Relaxed structures from a DFT study of Sn on Au's site at the 1/2⟨110⟩ 60° dislocation in Au (Fm-3m)

They can include metastable forms and reference structures, such as a clean host or a free molecule. Learned potentials proposed many of the starting structures, and made any amorphous part.

The defect in the dipole's cell (Au629Sn), relaxed in PBEsol with the first 426 atoms held:
630
Lattice="43.9403 0 -0.7218 1.2405 28.2963 0.7132 0 0 8.6613" pbc="T T T"
Au 30.898 0.944 -0.379
Au 36.045 0.956 -0.277
Au 27.482 3.318 -0.309
Au 32.586 3.256 -0.284
Au 22.343 3.484 -0.265
Au 42.462 10.467 -0.264
Au 44.093 12.923 -0.321
Au 37.706 3.279 -0.156
Au 29.203 5.614 -0.243
Au 34.266 5.583 -0.192
Au 24.117 5.735 -0.234
Au 30.933 7.942 -0.177
Au 25.957 8.037 -0.189
Au 40.888 8.031 -0.162
Au 37.557 10.347 -0.157
Au 39.202 12.779 -0.186
Au 40.848 15.215 -0.201
Au 42.473 17.647 -0.219
Au 41.219 1.049 -0.068
Au 39.33 5.637 -0.109
Au 35.922 7.942 -0.146
Au 32.637 10.303 -0.128
Au 27.719 10.375 -0.126
Au 29.42 12.727 -0.066
Au 34.316 12.698 -0.105
Au 35.974 15.122 -0.09
Au 37.597 17.567 -0.061
Au 42.842 3.41 -0.025
Au 31.095 15.093 -0.016
Au 32.749 17.485 0.031
Au 39.181 20.022 -0.03
Au 34.386 19.933 0.081
Au 32.21 22.332 0.143
Au 37.485 22.38 0.122
Au 33.931 24.628 0.185
Au 3.418 10.666 0.269
Au 39.146 24.696 0.317
Au 30.442 26.945 0.264
Au 35.608 26.94 0.29
Au 1.867 8.208 0.388
Au 1.799 15.387 0.369
Au 40.818 26.998 0.543
Au 42.774 22.468 0.58
Au 0.494 5.775 0.713
Au 44.384 24.811 0.692
Au 2.457 1.239 0.805
Au 4.097 3.591 0.917
Au 33.466 0.942 1.093
Au 28.332 0.979 1.065
Au 7.662 1.351 1.085
Au 30.035 3.273 1.136
Au 35.143 3.259 1.212
Au 24.919 3.391 1.15
Au 19.751 3.582 1.217
Au 31.735 5.588 1.218
Au 26.666 5.664 1.198
Au 21.545 5.822 1.233
Au 5.761 5.899 1.224
Au 43.357 8.107 1.224
Au 40.011 10.398 1.245
Au 41.647 12.837 1.196
Au 43.294 15.285 1.17
Au 38.634 0.983 1.28
Au 9.334 3.659 1.262
Au 14.542 3.7 1.284
Au 36.798 5.597 1.295
Au 16.305 5.97 1.303
Au 33.429 7.931 1.283
Au 28.44 7.978 1.257
Au 38.409 7.977 1.301
Au 23.492 8.119 1.263
Au 18.646 8.322 1.307
Au 30.175 10.324 1.317
Au 35.1 10.313 1.308
Au 36.76 12.731 1.304
Au 38.409 15.168 1.304
Au 40.026 17.601 1.315
Au 41.597 20.023 1.274
Au 43.805 1.14 1.448
Au 40.27 3.332 1.357
Au 41.872 5.698 1.374
Au 11.007 5.981 1.366
Au 9.122 8.33 1.445
Au 13.89 8.419 1.369
Au 31.869 12.694 1.362
Au 33.537 15.089 1.395
Au 35.174 17.517 1.433
Au 10.721 10.801 1.496
Au 36.775 19.988 1.486
Au 4.005 22.616 1.545
Au 2.067 27.171 1.468
Au 5.866 10.718 1.619
Au 7.485 13.149 1.627
Au 9.132 15.587 1.625
Au 32.012 19.907 1.557
Au 7.477 20.34 1.625
Au 34.857 22.341 1.558
Au 31.326 24.63 1.641
Au 5.604 24.982 1.56
Au 7.237 27.334 1.633
Au 4.296 8.295 1.67
Au 4.246 15.476 1.737
Au 5.88 17.917 1.686
Au 2.531 20.204 1.712
Au 40.108 22.419 1.679
Au 36.535 24.66 1.654
Au 33.023 26.926 1.703
Au 0.971 10.565 1.813
Au 2.598 13.026 1.765
Au 0.98 17.745 1.847
Au 38.207 26.967 1.826
Au 41.772 24.726 1.986
Au 43.414 27.073 2.108
Au 1.488 3.501 2.22
Au 3.093 5.848 2.314
Au 5.052 1.319 2.366
Au 30.898 0.944 2.508
Au 36.045 0.956 2.61
Au 10.262 1.38 2.627
Au 27.482 3.318 2.578
Au 32.586 3.256 2.603
Au 22.343 3.484 2.622
Au 6.723 3.623 2.591
Au 29.203 5.614 2.644
Au 42.462 10.467 2.623
Au 44.093 12.923 2.566
Au 44.024 20.101 2.555
Au 37.706 3.279 2.731
Au 11.938 3.695 2.737
Au 17.148 3.66 2.698
Au 34.266 5.583 2.695
Au 24.117 5.735 2.653
Au 18.942 5.908 2.709
Au 30.933 7.942 2.711
Au 35.922 7.942 2.741
Au 25.957 8.037 2.698
Au 40.888 8.031 2.725
Au 21.054 8.219 2.725
Au 37.557 10.347 2.73
Au 39.202 12.779 2.701
Au 40.848 15.215 2.687
Au 42.473 17.647 2.668
Au 41.219 1.049 2.819
Au 39.33 5.637 2.779
Au 8.383 5.939 2.796
Au 13.651 5.997 2.784
Au 11.514 8.386 2.846
Au 16.263 8.397 2.781
Au 32.637 10.303 2.759
Au 27.719 10.375 2.761
Au 29.42 12.727 2.821
Au 34.316 12.698 2.782
Au 35.974 15.122 2.797
Au 37.597 17.567 2.826
Au 42.842 3.41 2.863
Au 13.146 10.839 2.897
Au 31.095 15.093 2.871
Au 32.749 17.485 2.918
Au 39.181 20.022 2.857
Au 1.439 22.538 2.922
Au 3.031 24.902 2.941
Au 6.713 8.3 2.967
Au 8.297 10.752 2.992
Au 9.92 13.196 3.019
Au 34.386 19.933 2.969
Au 32.21 22.332 3.03
Au 37.485 22.38 3.009
Au 6.548 22.679 3.028
Au 4.653 27.264 2.984
Au 5.044 13.1 3.134
Au 6.69 15.538 3.118
Au 8.333 17.971 3.086
Au 4.998 20.283 3.091
Au 33.931 24.628 3.072
Au 8.168 25.039 3.072
Au 3.418 10.666 3.156
Au 3.428 17.845 3.199
Au 39.146 24.696 3.204
Au 30.442 26.945 3.151
Au 35.608 26.94 3.177
Au 9.827 27.364 3.191
Au 1.867 8.208 3.275
Au 1.799 15.387 3.256
Au 40.818 26.998 3.43
Au 42.774 22.468 3.467
Au 0.494 5.775 3.6
Au 44.384 24.811 3.579
Au 2.457 1.239 3.692
Au 4.097 3.591 3.804
Au 33.466 0.942 3.98
Au 28.332 0.979 3.952
Au 7.662 1.351 3.972
Au 30.035 3.273 4.023
Au 24.919 3.391 4.037
Au 35.143 3.259 4.099
Au 19.751 3.582 4.104
Au 9.334 3.659 4.149
Au 31.735 5.588 4.105
Au 26.666 5.664 4.085
Au 21.545 5.822 4.12
Au 5.761 5.899 4.111
Au 28.44 7.978 4.144
Au 43.357 8.107 4.111
Au 40.011 10.398 4.132
Au 41.647 12.837 4.083
Au 43.294 15.285 4.057
Au 38.634 0.983 4.167
Au 40.27 3.332 4.244
Au 14.542 3.7 4.171
Au 36.798 5.597 4.182
Au 16.305 5.97 4.191
Au 33.429 7.931 4.17
Au 38.409 7.977 4.188
Au 23.492 8.119 4.15
Au 18.646 8.322 4.194
Au 30.175 10.324 4.204
Au 35.1 10.313 4.195
Au 31.869 12.694 4.249
Au 36.76 12.731 4.191
Au 38.409 15.168 4.191
Au 40.026 17.601 4.202
Au 41.597 20.023 4.161
Au 43.805 1.14 4.335
Au 41.872 5.698 4.261
Au 11.007 5.981 4.253
Au 9.122 8.33 4.332
Au 13.89 8.419 4.257
Au 33.537 15.089 4.282
Au 35.174 17.517 4.32
Au 10.721 10.801 4.383
Au 32.012 19.907 4.444
Au 36.775 19.988 4.373
Au 34.857 22.341 4.445
Au 4.005 22.616 4.433
Au 5.604 24.982 4.447
Au 2.067 27.171 4.355
Au 5.866 10.718 4.506
Au 7.485 13.149 4.514
Au 9.132 15.587 4.512
Au 7.477 20.34 4.512
Au 31.326 24.63 4.528
Au 36.535 24.66 4.541
Au 7.237 27.334 4.52
Au 4.296 8.295 4.557
Au 4.246 15.476 4.624
Au 5.88 17.917 4.573
Au 2.531 20.204 4.599
Au 40.108 22.419 4.566
Au 33.023 26.926 4.59
Au 0.971 10.565 4.7
Au 2.598 13.026 4.652
Au 0.98 17.745 4.734
Au 38.207 26.968 4.713
Au 41.772 24.726 4.873
Au 43.414 27.073 4.996
Au 1.488 3.501 5.107
Au 3.093 5.848 5.201
Au 5.052 1.319 5.253
Au 30.898 0.944 5.395
Au 44.024 20.101 5.442
Au 36.045 0.956 5.497
Au 10.262 1.38 5.514
Au 27.482 3.318 5.465
Au 32.586 3.256 5.49
Au 22.343 3.484 5.51
Au 6.723 3.623 5.478
Au 29.203 5.614 5.531
Au 24.117 5.735 5.54
Au 42.462 10.467 5.51
Au 44.093 12.923 5.453
Au 37.706 3.279 5.618
Au 11.938 3.695 5.624
Au 17.148 3.66 5.586
Au 34.266 5.583 5.582
Au 18.942 5.908 5.596
Au 30.933 7.942 5.598
Au 35.922 7.942 5.628
Au 25.957 8.037 5.586
Au 40.888 8.031 5.612
Au 21.054 8.219 5.612
Au 32.637 10.303 5.647
Au 37.557 10.347 5.617
Au 27.719 10.375 5.648
Au 39.202 12.779 5.588
Au 40.848 15.215 5.574
Au 42.473 17.647 5.555
Au 41.219 1.049 5.706
Au 39.33 5.637 5.666
Au 8.383 5.94 5.683
Au 13.651 5.997 5.671
Au 11.514 8.386 5.733
Au 16.263 8.397 5.668
Au 29.42 12.727 5.709
Au 34.316 12.698 5.669
Au 35.974 15.122 5.685
Au 37.597 17.567 5.713
Au 39.181 20.022 5.744
Au 42.842 3.41 5.75
Au 13.145 10.839 5.784
Au 31.095 15.093 5.758
Au 32.749 17.485 5.805
Au 1.439 22.538 5.809
Au 3.031 24.902 5.828
Au 6.713 8.3 5.855
Au 8.297 10.752 5.879
Au 9.92 13.196 5.906
Au 34.386 19.933 5.856
Au 32.21 22.332 5.917
Au 37.485 22.38 5.896
Au 6.548 22.679 5.916
Au 4.653 27.264 5.871
Au 3.418 10.666 6.043
Au 5.044 13.1 6.021
Au 6.69 15.538 6.005
Au 8.333 17.971 5.973
Au 4.998 20.283 5.978
Au 33.931 24.628 5.959
Au 8.168 25.039 5.959
Au 30.442 26.945 6.038
Au 1.799 15.387 6.143
Au 3.428 17.845 6.086
Au 39.146 24.696 6.091
Au 35.608 26.94 6.064
Au 9.827 27.364 6.078
Au 1.867 8.208 6.162
Au 40.818 26.998 6.317
Au 42.774 22.468 6.354
Au 0.494 5.775 6.487
Au 44.384 24.811 6.466
Au 2.457 1.239 6.579
Au 4.097 3.591 6.692
Au 28.332 0.979 6.839
Au 33.466 0.942 6.867
Au 7.662 1.351 6.859
Au 30.035 3.273 6.91
Au 24.919 3.391 6.925
Au 43.294 15.285 6.944
Au 35.143 3.259 6.987
Au 19.751 3.582 6.991
Au 9.334 3.659 7.037
Au 31.735 5.588 6.992
Au 26.666 5.664 6.973
Au 21.545 5.822 7.007
Au 5.761 5.899 6.998
Au 28.44 7.978 7.031
Au 23.492 8.119 7.038
Au 43.357 8.107 6.999
Au 40.011 10.398 7.019
Au 41.647 12.837 6.971
Au 41.597 20.023 7.048
Au 38.634 0.983 7.053
Au 40.27 3.332 7.131
Au 14.542 3.7 7.058
Au 36.798 5.597 7.069
Au 41.872 5.698 7.149
Au 11.007 5.981 7.14
Au 16.305 5.97 7.078
Au 33.429 7.931 7.057
Au 38.409 7.977 7.075
Au 18.646 8.322 7.081
Au 13.89 8.419 7.144
Au 30.175 10.324 7.091
Au 35.1 10.313 7.083
Au 31.869 12.694 7.136
Au 36.76 12.731 7.079
Au 38.409 15.168 7.079
Au 40.026 17.601 7.09
Au 43.805 1.14 7.223
Au 9.122 8.33 7.219
Au 33.537 15.089 7.17
Au 35.174 17.517 7.208
Au 2.067 27.171 7.242
Au 10.721 10.801 7.27
Au 32.012 19.907 7.332
Au 36.775 19.988 7.26
Au 34.857 22.341 7.333
Au 4.005 22.616 7.32
Au 5.604 24.982 7.334
Au 4.296 8.295 7.444
Au 5.866 10.718 7.393
Au 7.485 13.149 7.402
Au 9.132 15.587 7.399
Au 7.477 20.34 7.399
Au 31.326 24.63 7.415
Au 36.535 24.66 7.429
Au 7.237 27.334 7.407
Au 2.598 13.026 7.539
Au 4.246 15.476 7.511
Au 5.88 17.917 7.461
Au 2.531 20.204 7.486
Au 40.108 22.419 7.454
Au 33.023 26.926 7.478
Au 0.971 10.565 7.586
Au 0.98 17.745 7.621
Au 38.207 26.967 7.601
Au 41.772 24.726 7.76
Au 43.414 27.073 7.883
Au 1.488 3.502 7.994
Au 5.052 1.319 8.14
Au 3.093 5.848 8.088
Au 44.024 20.101 8.33
Au 10.262 1.38 8.401
Au 6.723 3.623 8.365
Au 11.938 3.695 8.511
Au 17.148 3.66 8.472
Au 18.942 5.908 8.483
Au 21.054 8.219 8.499
Au 8.383 5.939 8.569
Au 13.651 5.997 8.558
Au 11.514 8.386 8.62
Au 16.263 8.397 8.555
Au 6.713 8.3 8.741
Au 13.146 10.839 8.671
Au 1.439 22.538 8.695
Au 3.031 24.902 8.715
Au 8.297 10.752 8.766
Au 9.92 13.196 8.793
Au 6.548 22.679 8.802
Au 8.168 25.039 8.846
Au 4.653 27.264 8.757
Au 5.044 13.1 8.908
Au 6.69 15.538 8.892
Au 8.333 17.971 8.86
Au 4.998 20.283 8.865
Au 3.428 17.845 8.973
Au 9.827 27.364 8.965
Au 25.766 1.052 -0.358
Au 20.599 1.249 -0.286
Au 24.542 12.891 -0.038
Au 26.217 15.23 0.032
Au 21.355 15.438 0.072
Au 27.9 17.571 0.097
Au 23.059 17.782 0.14
Au 29.641 19.94 0.145
Au 24.854 20.13 0.198
Sn 19.928 20.303 0.222
Au 26.931 22.436 0.216
Au 28.722 24.68 0.229
Au 21.786 22.636 0.273
Au 23.545 24.877 0.301
Au 18.388 25.031 0.348
Au 25.28 27.107 0.325
Au 20.11 27.301 0.399
Au 23.184 1.145 1.118
Au 18.012 1.338 1.194
Au 12.846 1.402 1.218
Au 25.275 10.453 1.323
Au 20.42 10.665 1.356
Au 15.572 10.829 1.417
Au 26.977 12.795 1.391
Au 22.111 13.001 1.424
Au 12.356 13.234 1.533
Au 17.238 13.191 1.47
Au 28.654 15.141 1.454
Au 23.788 15.337 1.497
Au 18.915 15.531 1.532
Au 30.323 17.502 1.51
Au 14.021 15.633 1.563
Au 25.48 17.678 1.566
Au 20.623 17.859 1.605
Au 10.786 18.008 1.618
Au 15.707 18.004 1.606
Au 27.259 20.023 1.617
Au 12.447 20.394 1.639
Au 29.559 22.366 1.625
Au 9.078 22.724 1.625
Au 22.417 20.225 1.67
Au 17.415 20.36 1.675
Au 24.336 22.526 1.692
Au 14.136 22.742 1.705
Au 19.203 22.696 1.737
Au 26.123 24.765 1.71
Au 10.73 25.065 1.705
Au 27.86 27.007 1.735
Au 20.954 24.96 1.778
Au 15.835 25.065 1.788
Au 22.689 27.205 1.808
Au 12.405 27.383 1.827
Au 17.537 27.363 1.86
Au 25.763 1.049 2.53
Au 20.599 1.248 2.601
Au 15.427 1.393 2.659
Au 22.844 10.553 2.779
Au 17.997 10.768 2.828
Au 24.543 12.891 2.849
Au 19.678 13.106 2.889
Au 14.797 13.237 2.942
Au 26.218 15.23 2.92
Au 21.358 15.435 2.963
Au 11.575 15.623 3.032
Au 16.471 15.607 2.989
Au 27.9 17.572 2.984
Au 23.058 17.784 3.03
Au 18.167 17.959 3.05
Au 29.644 19.94 3.03
Au 13.247 18.022 3.051
Au 24.856 20.128 3.089
Au 19.926 20.301 3.122
Au 9.957 20.379 3.068
Au 14.932 20.389 3.104
Au 26.928 22.435 3.102
Au 11.608 22.743 3.113
Au 28.721 24.679 3.117
Au 21.761 22.612 3.166
Au 16.664 22.727 3.169
Au 23.529 24.863 3.189
Au 18.384 25.035 3.24
Au 13.285 25.072 3.205
Au 25.274 27.1 3.212
Au 20.109 27.298 3.285
Au 14.972 27.389 3.302
Au 23.184 1.143 4.005
Au 18.012 1.337 4.081
Au 12.846 1.403 4.105
Au 25.275 10.452 4.21
Au 20.419 10.666 4.244
Au 15.572 10.831 4.304
Au 26.978 12.795 4.278
Au 22.114 12.993 4.312
Au 28.654 15.142 4.341
Au 12.356 13.234 4.42
Au 17.24 13.196 4.357
Au 23.79 15.337 4.384
Au 18.918 15.542 4.417
Au 14.023 15.634 4.45
Au 30.323 17.503 4.397
Au 25.481 17.677 4.453
Au 20.622 17.882 4.484
Au 10.787 18.008 4.505
Au 15.71 18.01 4.492
Au 27.267 20.024 4.503
Au 22.408 20.222 4.546
Au 12.44 20.395 4.527
Au 29.556 22.366 4.511
Au 9.077 22.724 4.513
Au 17.435 20.362 4.553
Au 24.329 22.523 4.577
Au 14.136 22.744 4.592
Au 19.203 22.683 4.615
Au 26.117 24.763 4.596
Au 10.729 25.065 4.593
Au 27.859 27.007 4.622
Au 20.949 24.957 4.664
Au 15.834 25.064 4.675
Au 22.687 27.202 4.694
Au 12.405 27.383 4.714
Au 17.533 27.37 4.748
Au 25.762 1.049 5.417
Au 20.599 1.248 5.488
Au 15.427 1.392 5.549
Au 22.844 10.552 5.668
Au 17.997 10.769 5.714
Au 24.543 12.892 5.736
Au 19.678 13.108 5.775
Au 14.797 13.237 5.828
Au 26.219 15.23 5.808
Au 21.358 15.437 5.84
Au 11.574 15.624 5.919
Au 16.471 15.607 5.875
Au 27.901 17.572 5.871
Au 23.059 17.785 5.914
Au 13.246 18.022 5.938
Au 18.168 17.959 5.928
Au 29.644 19.941 5.921
Au 24.858 20.128 5.966
Au 19.932 20.303 5.989
Au 9.958 20.379 5.957
Au 14.933 20.388 5.981
Au 26.928 22.435 5.99
Au 21.762 22.613 6.043
Au 11.608 22.743 6
Au 28.72 24.679 6.003
Au 16.665 22.726 6.054
Au 23.527 24.863 6.076
Au 18.384 25.035 6.118
Au 13.286 25.071 6.093
Au 25.273 27.099 6.099
Au 20.108 27.299 6.173
Au 14.972 27.388 6.189
Au 23.184 1.144 6.892
Au 18.012 1.337 6.968
Au 12.846 1.402 6.992
Au 25.276 10.453 7.097
Au 20.419 10.665 7.13
Au 15.571 10.83 7.19
Au 26.978 12.796 7.166
Au 22.111 13.001 7.199
Au 17.239 13.192 7.243
Au 28.654 15.142 7.228
Au 12.356 13.234 7.306
Au 23.787 15.337 7.271
Au 18.915 15.534 7.303
Au 14.02 15.633 7.336
Au 30.323 17.502 7.284
Au 25.48 17.678 7.339
Au 20.625 17.859 7.359
Au 10.786 18.008 7.392
Au 15.707 18.004 7.378
Au 27.26 20.023 7.391
Au 22.424 20.226 7.425
Au 12.448 20.394 7.414
Au 17.416 20.355 7.428
Au 29.558 22.366 7.399
Au 9.078 22.724 7.4
Au 24.336 22.526 7.463
Au 14.137 22.741 7.479
Au 19.204 22.696 7.493
Au 26.122 24.765 7.483
Au 10.73 25.065 7.48
Au 27.86 27.007 7.508
Au 20.954 24.963 7.55
Au 15.835 25.064 7.562
Au 22.688 27.206 7.582
Au 12.405 27.383 7.601
Au 17.538 27.362 7.635
Au 15.427 1.39 8.435
Au 22.844 10.555 8.553
Au 17.996 10.766 8.601
Au 19.677 13.104 8.663
Au 14.795 13.232 8.716
Au 11.574 15.622 8.806
Au 16.464 15.595 8.763
Au 18.159 17.937 8.822
Au 13.245 18.02 8.825
Au 9.96 20.379 8.843
Au 14.937 20.386 8.874
Au 11.608 22.743 8.887
Au 16.663 22.727 8.942
Au 13.286 25.071 8.979
Au 14.972 27.388 9.075

The defect in the perfect supercell (Au242Sn), relaxed in PBEsol with the first 39 atoms held:
243
Lattice="22.5026 0 1.4436 12.5015 21.2157 1.4436 0 0 8.6613" pbc="T T T"
Au 7.501 7.072 1.444
Au 9.168 9.429 1.444
Au 8.334 4.715 2.887
Au 10.001 7.072 2.887
Au 6.667 9.429 2.887
Au 11.668 9.429 2.887
Au 26.67 9.429 2.887
Au 18.336 11.787 2.887
Au 23.336 11.787 2.887
Au 20.002 14.144 2.887
Au 21.669 16.501 2.887
Au 7.501 7.072 4.331
Au 9.168 9.429 4.331
Au 20.836 11.787 4.331
Au 22.503 14.144 4.331
Au 8.334 4.715 5.774
Au 10.001 7.072 5.774
Au 6.667 9.429 5.774
Au 11.668 9.429 5.774
Au 26.67 9.429 5.774
Au 18.336 11.787 5.774
Au 23.336 11.787 5.774
Au 20.002 14.144 5.774
Au 21.669 16.501 5.774
Au 7.501 7.072 7.218
Au 9.168 9.429 7.218
Au 20.836 11.787 7.218
Au 22.503 14.144 7.218
Au 8.334 4.715 8.661
Au 10.001 7.072 8.661
Au 6.667 9.429 8.661
Au 11.668 9.429 8.661
Au 26.67 9.429 8.661
Au 18.336 11.787 8.661
Au 23.336 11.787 8.661
Au 20.002 14.144 8.661
Au 21.669 16.501 8.661
Au 20.836 11.787 10.105
Au 22.503 14.144 10.105
Au 0.031 -0.002 0.013
Au 7.505 0.001 1.441
Au 12.495 0 1.446
Au 4.171 2.357 1.445
Au 9.166 2.359 1.445
Au 14.161 2.358 1.445
Au 5.835 4.715 1.445
Au 10.832 4.715 1.444
Au 15.831 4.719 1.444
Au 12.5 7.072 1.444
Au 17.501 7.078 1.444
Au 14.169 9.427 1.443
Au 10.834 11.782 1.445
Au 15.836 11.788 1.443
Au 12.502 14.137 1.445
Au 14.172 16.497 1.446
Au 2.521 -0.002 1.453
Au 17.474 0 1.462
Au 19.159 2.38 1.456
Au 5.019 0 2.888
Au 9.996 0 2.887
Au 14.981 0.002 2.898
Au 1.67 2.354 2.888
Au 6.667 2.359 2.888
Au 11.663 2.358 2.889
Au 16.658 2.365 2.891
Au 21.672 2.361 2.892
Au 3.332 4.714 2.888
Au 13.331 4.715 2.887
Au 18.328 4.732 2.892
Au 23.336 4.715 2.889
Au 5.001 7.072 2.887
Au 14.999 7.074 2.888
Au 20.002 7.079 2.887
Au 25.004 7.072 2.887
Au 16.667 9.434 2.885
Au 21.67 9.432 2.888
Au 8.333 11.784 2.889
Au 13.336 11.781 2.886
Au 28.336 11.786 2.888
Au 10.001 14.137 2.89
Au 15.005 14.141 2.888
Au 25.002 14.143 2.888
Au 30.002 14.139 2.89
Au 11.676 16.483 2.897
Au 16.672 16.501 2.888
Au 26.667 16.499 2.89
Au 31.669 16.489 2.893
Au 33.346 18.831 2.904
Au 13.346 18.85 2.891
Au 18.341 18.858 2.888
Au 23.335 18.858 2.888
Au 28.331 18.854 2.892
Au 7.506 0 4.333
Au 12.483 0 4.333
Au 17.492 0.007 4.336
Au 4.17 2.358 4.332
Au 9.165 2.357 4.331
Au 14.16 2.361 4.332
Au 19.16 2.367 4.331
Au 5.834 4.715 4.33
Au 10.833 4.715 4.331
Au 15.828 4.719 4.332
Au 20.832 4.719 4.33
Au 12.5 7.072 4.331
Au 17.496 7.087 4.332
Au 22.503 7.072 4.33
Au 14.167 9.43 4.332
Au 19.169 9.432 4.331
Au 24.17 9.429 4.33
Au 10.834 11.783 4.332
Au 15.836 11.785 4.331
Au 25.836 11.786 4.331
Au 12.507 14.129 4.332
Au 17.503 14.144 4.331
Au 27.502 14.143 4.332
Au 14.175 16.496 4.334
Au 19.171 16.501 4.331
Au 24.169 16.5 4.332
Au 29.171 16.5 4.335
Au 15.844 18.855 4.333
Au 20.839 18.859 4.332
Au 25.834 18.858 4.332
Au 30.835 18.853 4.341
Au 12.511 21.208 4.332
Au 32.505 21.213 4.345
Au 0.028 -0.001 5.762
Au 5.007 0 5.775
Au 9.997 0 5.779
Au 14.981 0.001 5.769
Au 20.001 0.002 5.768
Au 1.672 2.361 5.774
Au 6.668 2.358 5.775
Au 11.663 2.358 5.775
Au 16.657 2.365 5.776
Au 21.671 2.362 5.77
Au 3.336 4.716 5.774
Au 13.331 4.714 5.776
Au 18.328 4.733 5.769
Au 23.335 4.715 5.774
Au 5.001 7.072 5.774
Au 14.998 7.074 5.776
Au 20.003 7.079 5.774
Au 25.004 7.072 5.774
Au 16.667 9.434 5.777
Au 21.67 9.431 5.774
Au 8.333 11.784 5.775
Au 13.336 11.782 5.778
Au 28.336 11.787 5.775
Au 10.001 14.137 5.777
Au 15.004 14.141 5.775
Au 25.003 14.144 5.775
Au 30.003 14.144 5.777
Au 11.675 16.483 5.774
Au 16.672 16.5 5.776
Au 26.671 16.501 5.776
Au 31.674 16.496 5.779
Au 13.346 18.849 5.776
Au 33.346 18.848 5.781
Au 18.341 18.858 5.774
Au 23.336 18.857 5.775
Au 28.333 18.861 5.778
Au 15.023 21.213 5.768
Au 2.513 0.002 7.218
Au 7.5 0 7.22
Au 12.498 -0.001 7.22
Au 17.471 0.001 7.211
Au 4.172 2.359 7.219
Au 9.166 2.358 7.219
Au 14.161 2.357 7.221
Au 19.16 2.385 7.208
Au 5.835 4.716 7.218
Au 10.832 4.715 7.218
Au 15.832 4.719 7.219
Au 20.837 4.727 7.217
Au 12.5 7.072 7.218
Au 17.501 7.079 7.219
Au 22.504 7.076 7.217
Au 14.168 9.428 7.22
Au 19.17 9.433 7.217
Au 24.169 9.429 7.217
Au 10.834 11.783 7.219
Au 15.835 11.788 7.22
Au 25.835 11.786 7.218
Au 12.502 14.137 7.22
Au 17.503 14.143 7.218
Au 27.502 14.143 7.219
Au 14.172 16.496 7.221
Au 19.171 16.5 7.218
Au 24.169 16.501 7.218
Au 29.17 16.5 7.22
Au 15.842 18.857 7.22
Au 20.838 18.857 7.218
Au 25.832 18.858 7.22
Au 30.834 18.854 7.219
Au 5.004 0.001 8.662
Au 10.002 0 8.662
Sn 20.002 0 8.665
Au 1.675 2.359 8.664
Au 6.669 2.359 8.662
Au 11.663 2.358 8.663
Au 16.659 2.363 8.664
Au 21.684 2.379 8.662
Au 3.336 4.714 8.663
Au 13.332 4.715 8.662
Au 18.333 4.727 8.663
Au 23.346 4.728 8.662
Au 5.002 7.071 8.662
Au 15.001 7.073 8.662
Au 20.003 7.08 8.662
Au 25.007 7.077 8.662
Au 16.669 9.431 8.661
Au 21.67 9.433 8.662
Au 8.332 11.783 8.662
Au 13.334 11.784 8.663
Au 28.335 11.785 8.661
Au 9.999 14.135 8.663
Au 15.002 14.142 8.663
Au 25.002 14.144 8.662
Au 30.002 14.139 8.662
Au 11.67 16.488 8.665
Au 16.671 16.5 8.663
Au 26.667 16.5 8.662
Au 31.669 16.491 8.665
Au 33.347 18.834 8.656
Au 13.344 18.852 8.665
Au 18.341 18.857 8.662
Au 23.334 18.857 8.662
Au 28.328 18.855 8.663
Au 20.837 4.725 10.106
Au 22.504 7.076 10.106
Au 19.169 9.433 10.105
Au 24.169 9.429 10.105
Au 25.834 11.784 10.105
Au 17.503 14.144 10.105
Au 27.498 14.137 10.106
Au 19.171 16.501 10.105
Au 24.168 16.5 10.106
Au 29.16 16.487 10.108
Au 30.821 18.835 10.11
Au 15.842 18.858 10.106
Au 20.837 18.858 10.105
Au 25.831 18.856 10.107
Au 27.491 21.213 10.11
